DFT results

amorphous In-Ga-Zn-O (In:Ga:Zn = 1:3:2), Zn atom (neighbours O at 1.93, 2.05 and 2.08 Å; nearest metal Zn at 2.82 Å; 2.65 Å from the defect) with the most spin in its sphere at an O vacancy holding one H (charge 0; as H on metal; the missing O was bonded to 2 Ga and 1 Zn; nearest metals Ga at 1.8 Å, Ga at 1.9 Å, Zn at 2.6 Å, Ga at 3.5 Å and Zn at 3.6 Å) / r²SCAN (remark: a learned potential made the glass; this form is never the stable one in HSE06) / s-channel spin population in the atom's projector augmented-wave sphere: 0.093 electrons / p spin population ρ$_p$ inside the atom's PAW sphere: 0.061 electrons / local d spin magnetization in the PAW sphere: -0.003 electrons